Calculated properties

Formula	Symmetry	Case	Functional	Remark	Result
β-Si3N4	-	P-H pair (P_Si–H_i), net spin moment: 0 μB for charge +2, 1 μB for charge +1, metastable defect configuration for charge +2	HSE06 + one-dimensional multiphonon theory	a lower electronic state was found; it has rearranged away from the named sites; one charge is never the lowest (negative U); the pair isn't bound at some charges; the carrier changes its orbital on the way; one vibration describes it poorly; from an extrapolated curve; near or past the s-wave limit, so it only shows fast capture; such values missed their lab check badly, and real capture can be far faster	electron capture cross section by direct multiphonon emission at 300 K for the defect in charge state +2 3.8e-13 cm²; electron capture cross section by direct multiphonon emission at 150 K for the defect in charge state +2 7.6e-13 cm²; electron capture cross section by direct multiphonon emission at 450 K for the defect in charge state +2 2.5e-13 cm²; nonradiative electron capture coefficient at 300 K, direct multiphonon emission, for a center initially in charge state +2 5.3e-06 cm³/s; thermal activation energy of σ_n near 300 K, electron capture at q = +2 -0.03 eV
NiAl	Pm-3m	free-standing (111) nanofilm (thickness 1.07 nm), 13 atomic layers, symmetric Al termination	PBEsol on rescaled r2SCAN geometries	not checked against measurements	per-atom excess energy E_exc vs. bulk (0 K, extra atoms vs. Al metal) 0.223 eV/atom; 0 K surface excess energy per nominal area with a metallic Al reservoir for off-stoichiometric atoms 1.63 J/m^2
pristine NiSi(010) in the Pnma setting with b as the smallest lattice parameter	-	Xe atom (bonded to Ni of the surface) of reacted XeF2 (split into Xe (on Ni) and 2 × F (on Si)), surface concentration Γ = 0.89 nm⁻²	RPBE ΔSCF on r2SCAN+rVV10 geometries	not checked against measurements; the thin slab distorts; the surface is metastable, as it has a lower form; other products may be lower	Xe 3d5/2 BE shift from Xe with 2 bonded F neighbors in XeF2 vapor (WF of the adsorbate-free surface added) -4.70 eV
GaAs	F-43m	Cu_i at the 30° Ga-core Shockley partial, Burgers vector 1/6⟨112⟩, line along ⟨110⟩, glide plane (111), core structure: glide set, with its core atoms paired along the line, one defect per 16.0 Å of line	DFT-r2SCAN	-	nearest-neighbour distance of Cu in the bulk, charge state +1 2.49 Å; Löwdin partial charge of Cu in the bulk for the +1 charge state 0.84 e
solid C3H12BN (SMILES [BH3-][N+](C)(C)C)	-	R3m molecular crystal with 1 formula unit in the primitive unit cell	r2SCAN+rVV10//rev-vdW-DF2	the same calculation in rev-vdW-DF2 missed its lab check on differences between like compounds	static-lattice sublimation energy 74.6 kJ/mol; enthalpy of sublimation at 298 K 69.0 kJ/mol
wurtzite GaN	-	Ga-on-N antisite defect, lowest-energy configuration for each charge state	DFT-r2SCAN	not checked against measurements	V_rel (q = 0) 18.3 Å3; strain derivative of the formation energy in charge state 0 under tensile biaxial strain in the (001) plane -245 meV/%; slope of defect formation energy vs. axial tensile strain, uniaxial stress in the [100] direction, q = 0 -83 meV/%
bare MgO(100) slab	-	etch step CH3Cl(g) → CH3 (on 1 O) + Cl (on 1 Mg) (CH3Cl breaking its C-Cl bond), 1.41 nm² supercell	r2SCAN+rVV10	-	scissile Cl–C bond length in the transition structure 2.48 Å; lower bound for the imaginary wavenumber at the transition state 416 cm⁻¹
reaction Si(CH3)(OCH(CH2N(CH3)2)(CH3))* → SiOCH(CH2N(CH3)2)(CH3)* + CH3* on Cu(111)	-	-	harmonic transition-state theory on optB88-vdW//rev-vdW-DF2	the same calculation in rev-vdW-DF2 missed its lab check on barriers	base-10 logarithm of the forward reaction rate constant in s⁻¹ at 200 °C -2.8; base-10 logarithm of the forward reaction rate constant in s⁻¹ at 300 °C -0.1; base-10 logarithm of the forward reaction rate constant in s⁻¹ at 400 °C 1.8; log10 of the reverse reaction rate per site in s⁻¹ at unit coverages and 300 °C 10.0